Calculated properties

Ca5GeSe6 in C2/m, no. 12 by r2SCAN+rVV10 -> shear modulus 36.8 GPa, Young's modulus (Y) 90.2 GPa, ν 0.23, volumetric mass density 4.09 g/cm^3, bulk modulus (K) 55.2 GPa, universal anisotropic index 0.60
PrMg3 in Fm-3m by r2SCAN -> shear modulus 29.7 GPa, Young's modulus (Y) 71.4 GPa, ν 0.20, volumetric mass density 3.46 g/cm^3, bulk modulus (K) 40.1 GPa, universal anisotropic index 0.91 [experimental value: density = 3.485 g/cm³ (Fe3Al type, single crystal)]
K2EuSiSe5 in P2_1/c, no. 14 by r2SCAN+rVV10 -> shear modulus 14.9 GPa, Young's modulus (Y) 38.1 GPa, ν 0.28, volumetric mass density 4.33 g/cm^3, bulk modulus (K) 28.8 GPa, universal anisotropic index 0.55 [experimental value: density = 4.236 g/cm³ (monoclinic, 171 K, calculated from X-ray cell)]
C12H14N2NiO4 in C2/c, no. 15 by r2SCAN+rVV10 -> shear modulus 9.7 GPa, Young's modulus (Y) 26.8 GPa, ν 0.38, volumetric mass density 1.67 g/cm^3, bulk modulus (K) 34.8 GPa, universal anisotropic index 3.6